compound; space group; functional; result
tetragonal In3Te2Se; I4/mmm, tetragonal; r2SCAN+rVV10; total magnetic moment per atom 0.0 Bohr magnetons per atom
orthorhombic TlGa2N3; Cmc21, orthorhombic; r2SCAN meta-GGA; "rigidity modulus 83 GPa; Young's modulus E 214 GPa"
orthorhombic CsNbTe3; C2221, orthorhombic; r2SCAN+rVV10; formation energy from the elements -0.8 eV/atom
cubic Li5AlH2F6; P4332, cubic; PBE0; total magnetic moment per atom 0.0 Bohr magnetons per atom
monoclinic Sc2Ti3N6; C2/m, monoclinic; r2SCAN meta-GGA; formation energy from the elements -1.8 eV/atom
monoclinic Cs2Th2O5; C2/m, monoclinic; r2SCAN meta-GGA; total magnetic moment per atom 0.0 Bohr magnetons per atom
rhombohedral NaSc6OsI12; R-3, rhombohedral; r2SCAN meta-GGA; formation energy from the elements -1.3 eV/atom
tetragonal Ir2AgP2Br; I4/mmm, tetragonal; r2SCAN meta-GGA; cell volume per atom 20 Å³/atom